* RbPbBiF₆ (Cm, monoclinic): r2SCAN+U computed min. direct gap 5.45 eV
* AlV2O4 (P2/m): r²SCAN ΔHf -2.65 eV per atom
* KBi₂ (Cmcm, orthorhombic): r2SCAN+rVV10 ρ_calc 6.73 g/cm³, signed distance to the hull of all other phases (positive above) 131 meV atom⁻¹, cohesive energy (E_coh) 2.23 eV per atom, total density of states (TDOS) at EF 0.44 per eV per atom
* Mo₄AgB₄Sb (C222₁, orthorhombic): r²SCAN magnetic moment 0.00 μB/atom
* Li₂BaTiSe₄ (I4̄2m, tetragonal): derived from HSE06, and from the study of doping limits (r2SCAN+rVV10, against HSE06's band edges) energy span from the hole-doping limit to the electron-doping limit 1.41 eV
* MgZnSi₂N₄ (Pc, monoclinic): HSE computed energy band gap 4.96 eV
* Sc₂N (I4/m, tetragonal): r²SCAN bulk modulus B0 85 GPa
* Ni₉Be₃Si₄ (Pm3̄m, cubic): r²SCAN ρ_calc 6.95 g/cm³, signed distance to the hull of all other phases (positive above) 35 meV atom⁻¹, cohesive energy (E_coh) 4.98 eV per atom, total density of states (TDOS) at EF 0.48 per eV per atom
* CrB-type ScSi(010) surface (Cmcm, orthorhombic), slab: large: RPBE OH adsorption energy (RPBE) -1.42 eV
* Li₃La(CN₂)₃(022̄1) surface (R3c, rhombohedral): r²SCAN surface formation energy 0.43 J/m^2
* wurtzite-derived BeSiN₂, ion: Cu, by: interstitial, directions: 1: a search for hops corrected in HSE06 (with a learned potential, which alone relaxed some or all structures) HSE06 diffusion barrier for interstitial copper along the most favourable path 0.54 eV
* Ca4Al6O13 (I-43m): r²SCAN EST (hole) 1.03 eV, self-trapped hole (STH) level above Ev 2.14 eV
* HfAuGa₂ (P4/mmm, tetragonal): r²SCAN average volume per atom 17.1 Å³/atom
* WNiPd (Pmmn, orthorhombic): r²SCAN bulk modulus B0 264 GPa
* Ba2ScRuAsO3 (P4/nmm), (001) surface: r2SCAN+rVV10 E_vac − EF 1.89 eV
* Mn₅Fe (Cmmm, orthorhombic): r²SCAN magnetic moment 0.00 μB/atom